First-principles data

- orthorhombic ReCaSrC2 (Pnma): r²SCAN enthalpy of formation -0.09 eV per atom
- YMnPd (C2/m): r²SCAN enthalpy of formation -0.52 eV per atom
- orthorhombic Co2RbF7 (Amm2): r2SCAN+U enthalpy of formation -2.34 eV per atom
- triclinic FeBaSi2O6 (P-1): r2SCAN+U enthalpy of formation -2.89 eV per atom
- tetragonal CrNaSe (P4/nmm): r²SCAN enthalpy of formation -0.73 eV per atom
- tetragonal Au2KAs (I4_1/amd): r2SCAN+rVV10 enthalpy of formation -0.24 eV per atom
- cubic ZrNiF6 (Fm-3m): GGA-PBE enthalpy of formation -2.98 eV per atom
- tetragonal Ir2USi2 (P4/nmm): GGA-PBE enthalpy of formation -0.80 eV per atom
- Ra2OSe (P4/nmm): r²SCAN enthalpy of formation -2.36 eV per atom
- monoclinic IrCsO4 (C2/c): r²SCAN enthalpy of formation -1.00 eV per atom
- hexagonal Cd2Sr (P6_3/mmc): r²SCAN enthalpy of formation -0.35 eV per atom
- tetragonal Li5N2 (I4_1/amd): r²SCAN enthalpy of formation -0.24 eV per atom